First-principles data

Within r²SCAN+D3(BJ), the Bi$_{\mathrm{Te}}$ defect (next to 1 V and 2 Zr) in Zr$_3$VTe$_8$ in R$\bar{3}$m, no. 166 (1 of 16 replaced) is found to have a density of states within about 0.4 eV of the Fermi level of 0.446 states/eV per atom, a spin polarisation near the Fermi level of 32.93 %, a net spin moment of the cell of 3.303 μB and a largest spin moment on one atom of 1.940 μB.

The neutral Si$_{\mathrm{Pd}}$ defect in Hf$_3$PdNiSi$_3$ in Amm2, no. 38 (supercell size: 48 atoms) was studied in DFT (PBEsol), where its density of states within about 0.4 eV of the Fermi level equals 0.429 states/eV per atom.

The neutral Mg$_{\mathrm{Pt}}$ defect (site 3 of 5) in Mg$_3$Pt$_{12}$Ag in P4/mmm, no. 123 (supercell size: 32 atoms) was studied in HISS, where its density of states within about 0.4 eV of the Fermi level equals 0.551 states/eV per atom.

Within HSE03, Si substituting for C (site 2 of 3) in Sn2Ge7C3 in Cm (1 in 9) is found to have a density of states within about 0.4 eV of the Fermi level of 0.047 states/eV per atom.

The neutral La$_{\mathrm{Ca}}$ defect in Ca$_2$La$_4$As$_3$N$_2$ in I4/mmm, no. 139 (supercell size: 33 atoms) was studied in HSE06 hybrid DFT, where its density of states within about 0.4 eV of the Fermi level equals 0.212 states/eV per atom.

TaSiTe in P4/nmm, no. 129 was studied in TPSS, where its density of states within about 0.4 eV of the Fermi level equals 0.433 states/eV per atom.

Within DFT (PBEsol), a two-dimensional crystal of Hf$_2$Ti$_2$Se$_7$Te is found to have a density of states within about 0.4 eV of the Fermi level of 0.324 states/eV per atom.

HfNbSn2S8 in Pm was studied in r²SCAN+D3(BJ), where its density of states within about 0.4 eV of the Fermi level equals 0.265 states/eV per atom.

Within BEEF-vdW, SrPdCuAsSb in Cmme, no. 67 is found to have a density of states within about 0.4 eV of the Fermi level of 0.437 states/eV per atom.

Within DFT (PBEsol), the Cu$_{\mathrm{Co}}$ defect in IrCoGa$_2$ in P4/mmm, no. 123 (1 of 8 replaced) is found to have a density of states within about 0.4 eV of the Fermi level of 0.441 states/eV per atom and a largest spin moment on one atom of 0.000 μB.

Within r2SCAN meta-GGA, the neutral Ru$_{\mathrm{Sc}}$ defect (next to 4 Ir and 4 Ru) in Sc$_3$Ru$_2$Ir in P4/mmm, no. 123 (supercell size: 24 atoms) is found to have a density of states within about 0.4 eV of the Fermi level of 0.581 states/eV per atom.

Within r2SCAN meta-GGA, the neutral V$_{\mathrm{Ga}}$ defect in CeGa$_2$ in P6/mmm, no. 191 (supercell size: 24 atoms) (remark: doubtful: the cell isn't fully relaxed) is found to have a density of states within about 0.4 eV of the Fermi level of 0.951 states/eV per atom, a spin polarisation near the Fermi level of 39.17 %, a net spin moment of the cell of 8.969 μB and a largest spin moment on one atom of 0.979 μB.

The neutral V$_{\mathrm{Co}}$ defect (8-fold site) in CrCo$_4$Ga$_3$ in P4/mmm, no. 123 (supercell size: 32 atoms) was studied in r²SCAN+rVV10 (remark: doubtful), where its density of states within about 0.4 eV of the Fermi level equals 0.505 states/eV per atom, its spin polarisation near the Fermi level equals 41.12 %, its net spin moment of the cell equals 16.05 μB and its largest spin moment on one atom equals 1.742 μB.

Within r2SCAN meta-GGA, a neutral Pd vacancy in ZrIr2Pd in P4/mmm (32-atom cell) is found to have a density of states within about 0.4 eV of the Fermi level of 0.715 states/eV per atom.

Within HSE06 hybrid DFT, the neutral Ti$_{\mathrm{Zr}}$ defect in ZrTiNb$_2$N$_4$ in P3m1, no. 156 (supercell size: 32 atoms) is found to have a density of states within about 0.4 eV of the Fermi level of 0.228 states/eV per atom.

The Fe$_{\mathrm{W}}$ defect in ZrNbW$_4$ in F$\bar{4}$3m, no. 216 (1 of 16 replaced) was studied in r2SCAN meta-GGA, where its density of states within about 0.4 eV of the Fermi level equals 0.651 states/eV per atom.